Computed values

crystal  theory  min. d(W-C) (central atom–ligand) [Å]  maximum W-C distance between the central atom and its ligands [Å]  central-atom-to-ligand W-O distance [Å]  IAO atomic charge at the W centre [e]  QTAIM atomic charge q(W) at the central atom [e]
gaseous W(CO)5(OH2)  PBE0-D3(BJ)  1.955  2.041  2.340  0.24  1.54